Computed values

orthorhombic Y<sub>3</sub>Ni<sub>2</sub>Al<sub>9</sub> (Immm) / r2SCAN / modulus of rigidity 68 GPa / Young's modulus (Y) 163 GPa
rhombohedral SrSc<sub>17</sub>B<sub>36</sub> (R-3m) / r2SCAN / modulus of rigidity 190 GPa / Young's modulus (Y) 427 GPa